First-principles data

## wurtzite GaN in P63mc, B on Ga's site next to interstitial Ga, charge 0, spin 1/2, about Cs symmetry, nucleus: Ga with 4 N at 1.97 to 2.01 Å, 2.5 Å from the atom with the most spin
PBEsol on HSE06 geometries results
remark: the isotropic part lacks core polarization
A_iso(⁶⁹Ga): 63.6 MHz
b(⁶⁹Ga) (axial hf term, A∥ = a + 2b): 5.20 MHz

## monoclinic gallia, Li_Ga–F_O, charge +2, spin 3/2, on the Ga site with 4 O at a mean 1.84 Å and the O site with 4 Ga at a mean 2.01 Å, about Cs symmetry, nucleus: Ga with 4 O at 1.82 to 1.89 Å, 3.55 Å from the atom with the most spin, mean of 2 alike
hybrid DFT (HSE06) results
remark: the ground state is unsure; the isotropic part lacks core polarization
A_iso(⁶⁹Ga): -25.7 MHz
b(⁶⁹Ga) (axial hf term, A∥ = a + 2b): 0.40 MHz

## ZB gallium(III) arsenide, Sn_As, charge 0, spin 1/2, about C1 symmetry, nucleus: Ga with 3 As at 2.45 to 2.46 Å and 1 Sn at 2.54 Å, 2.54 Å from the atom with the most spin
hybrid DFT (HSE06) results
remark: probably depends on the cell's size; sensitive to the k-mesh; rough, as it's sensitive to the k-mesh; the isotropic part lacks core polarization
A_iso(⁶⁹Ga): -43.6 MHz
b(⁶⁹Ga) (axial hf term, A∥ = a + 2b): -0.85 MHz

## zinc-blende gallium(III) phosphide in F-43m, H_i–Te_P, charge +1, spin 1/2, about Cs symmetry, nucleus: Ga with 4 P at 2.36 to 2.62 Å, with the most spin
PBEsol on HSE06 geometries results
remark: this charge is never the stable one; the isotropic part lacks core polarization
A_iso(⁶⁹Ga): 1076 MHz
b(⁶⁹Ga) (axial hf term, A∥ = a + 2b): 54.7 MHz